bare Cu(100) surface, reaction HfCl4 → HfCl3* + Cl* at a full inhibitor layer of aniline (bound by aniline → C6H6N* + ½ H2; 3.9 per nm²), less one molecule per cell,, lateral cell area 1.01 nm², under 10 Pa of gas by transition-state theory on optB88-vdW//r2SCAN+rVV10 (remark: not checked against measurements; the product can fall back, so it assumes a further step that takes 1 s; with estimated vibrations) → log10 of the net rate per site in s⁻¹, ignoring competing reactions (150 °C) -6.9, log10 of the net rate per site in s⁻¹, ignoring competing reactions (250 °C) -5.4, log10 of the net rate per site in s⁻¹, ignoring competing reactions (350 °C) -4.4
SiO₂/Si₃N₄ interface model 2, model's 25 Si atoms bonded to four O in the amorphous SiO2 in a stack by PBEsol on HSE06 geometries (remark: atoms' shifts narrowly missed their lab check; one small model of the interface; the frozen core made Si's shifts 12% too large in test molecules; includes this model's interface dipole) → mean initial-state Si 2p binding-energy shift (relative to the mean line inside the amorphous Si3N4) 0.85 eV, lowest initial-state Si 2p binding-energy shift (relative to the mean line inside the amorphous Si3N4) 0.45 eV, highest initial-state Si 2p binding-energy shift (relative to the mean line inside the amorphous Si3N4) 1.26 eV
Al(111) with one top-layer Al atom replaced by Ga by rev-vdW-DF2 → height of Ga above the clean surface's top atoms 0.13 Å, displacement of Ga from the lattice site 0.13 Å, distance from Ga to the nearest Al 2.86 Å, Bader charge of Ga -0.45 e, largest displacement of a host atom 0.02 Å
α-cristobalite SiO₂(101) slab with single (Q3) silanols at a coverage of 4.9 nm⁻², C atom (in C11H13Hf; bonded to 3 H and Hf) of the adsorbed product of the step O-H* + HfCp2Me2 → O-Hf(C5H5)2Me* + CH4, θ = 0.61 nm⁻² by PBEsol ΔSCF on r2SCAN+rVV10 geometries (remark: its lab check passed, but had no case like this; the product may have lower forms) → core-level C 1s binding energy (from the vacuum level of the adsorbate-free surface, calibrated to one measured line) 288.94 eV
C out-diffusion at the Al/Co-terminated CoAl(110) surface, carbon at 1.5 atoms/nm², resurfacing from the most favorable site at most 2.15 Å deep to the most favorable surface site by BEEF-vdW on rescaled rev-vdW-DF2 geometries (remark: not checked against measurements) → overall barrier (without zero-point energy) 0.54 eV
aqueous reaction CH3COOH + In(OH)2(OIn(OH)2(H2O))(H2O) → In(OH)2(OC(O)(CH3))(H2O) + In(OH)3(H2O), 1 mol dm⁻³ in pure water, undissociated forms, no explicit solvent by PBE0-D3(BJ)/SMD//B3LYP-D4 (remark: checked against only a few measurements) → Gibbs energy of reaction at 25 °C 9.1 kJ/mol
free pair of neutral niobium and tantalum atoms, head-on approach along the lowest potential curve found, at the stated c.m. energy by scalar-relativistic Hartree-Fock (remark: not checked against measurements; lacks spin-orbit coupling, which matters here) → distance of closest approach (at 3 eV) 1.895 Å, distance of closest approach (at 10 eV) 1.633 Å, distance of closest approach (at 30 eV) 1.412 Å, distance of closest approach (at 100 eV) 1.161 Å
CuAu-ordered GaAlAs2 [P-4m2], interstitial H, an ordered alloy by hybrid DFT (HSE06) (remark: a lower state may be missing) → highest stable charge 1 e, lowest stable charge -1 e
Ge(100)-(2×1), with one H on each dimer atom, etch step (*Ge)2(*GeH)GeH + HF(g) + NH3(g) → (*Ge)2(*GeH)GeF + H2(g) + NH3(g) (HF replacing H, with NH3 as the proton's relay), 1.28 nm² cell by r2SCAN+rVV10 (remark: this method missed its lab check on barriers) → activation barrier (from the adsorbed state) 1.24 eV, transition-state energy (relative to the separated reactants) 0.20 eV, reverse barrier (from the adsorbed products) 1.05 eV
amorphous phase of InGaZnO₄ (3 K/ps quench), Ga atom (bonded to 4 O at 1.82 to 1.88 Å), pristine structure from quench run 4 by LAK on r2SCAN geometries (remark: such values missed their lab check; a learned potential made the glass) → quadrupole coupling C_Q of ⁷¹Ga -15.1 MHz
magnesium on the gallium site with added hydrogen near the interface of a-HfO₂ on a-InGa₃Zn₂O₈, at a depth of 2.9 Å in amorphous InGa₃Zn₂O₈ from interface 1 by DFT (r2SCAN) (remark: one site in one model; not checked against measurements) → binding energy (positive if bound) relative to interstitial H 4.9 Å into the amorphous InGa3Zn2O8 (Fermi level at the VBM of amorphous InGa3Zn2O8) 0.05 eV, binding energy (positive if bound) relative to interstitial H 4.9 Å into the amorphous InGa3Zn2O8 (Fermi level at mid-gap of amorphous InGa3Zn2O8) 0.50 eV, binding energy (positive if bound) relative to interstitial H 4.9 Å into the amorphous InGa3Zn2O8 (Fermi level at the CBM of amorphous InGa3Zn2O8) 0.50 eV
Si0.5Ge0.5(100)-(2×1), with one H on each dimer atom, after replacing 4.9 H per nm² by I, 1.23 nm² cell by r2SCAN+rVV10 (remark: one random arrangement of the alloy; this method missed its lab check on level shifts) → shift of the vacuum level from the unmodified surface (against the potential deep in the slab) 0.75 eV
AlN, point defect N(Al), overall spin moment 1 μB when the defect charge is +3, 0 μB when it is +2, metastable arrangement when it is +2 by DFT (r2SCAN) (remark: one charge would lose its carrier to a band; this method missed its lab check) → transition level above valence band (+3/+2) -0.39 eV, transition level below conduction band (+3/+2) 5.29 eV
free pair of neutral rhodium and lutetium atoms, lowest potential curve found, separated-atom asymptote set to zero by scalar-relativistic PBE0 (remark: not checked against measurements) → interaction energy (0.8 Å apart) 607.4 eV, interaction energy (0.9 Å apart) 354.1 eV, interaction energy (1 Å apart) 209.1 eV, interaction energy (1.1 Å apart) 124.8 eV, interaction energy (1.2 Å apart) 74.44 eV, interaction energy (1.3 Å apart) 43.59 eV
HfO2 [Pca21], Cr on Hf's site by hybrid DFT (HSE06) (remark: less sure for a partly filled d or f shell; the host's gap may be too narrow; this method missed its lab check) → transition level above valence band (+1/0) 0.99 eV, transition level below conduction band (+1/0) 5.09 eV, transition level above valence band (0/-1) 1.64 eV, transition level below conduction band (0/-1) 4.44 eV, transition level above valence band (-1/-2) 4.31 eV, transition level below conduction band (-1/-2) 1.76 eV
8-formula-unit perovskite SrTiO₃ cell containing 1 Sc in place of Ti and 1 H on interstitial sites, minimum-energy configuration among those sampled, fully optimized, P1 symmetry, a ≤ b ≤ c in pseudocubic notation, monodomain, clamped-cell response at 0 K by r2SCAN+rVV10 with PBEsol's Born charges and ε∞ (remark: this method missed its lab check; a very soft mode makes the permittivity uncertain along one axis; the cell is polar, so this may be a frozen ferroelectric's response; omits the quantum motion that keeps real SrTiO3 non-polar) → lowest principal static permittivity 60.1, middle principal static permittivity 123, highest principal static permittivity 620